CaCrO4 (calcium chromium oxide) (I41/amd, no. 141) | r²SCAN+rVV10 | heat of formation: -2.6 eV/atom; vs experiment: formation enthalpy = -1379 kJ/mol (tetragonal)
Ag3Cd (P63/mmc), (0001) surface, 4.7 Å film | PBEsol | electronic density of states near the Fermi level (within about 0.2 eV): 0.352 states/eV per atom
ZrSi5N8 (I-4, no. 82), V_N^0 (next to 3 Si), 28-atom cell | r2SCAN | average nearest-neighbor outward relaxation at the defect site: 0.014 Å | maximum atomic displacement in the host lattice: 0.193 Å
ZrMoN2 (zirconium molybdenum nitride) (P-6m2, no. 187), (11-20) slab, 4.5 Å film | rev-vdW-DF2 | electronic density of states near the Fermi level (within about 0.2 eV): 0.574 states/eV per atom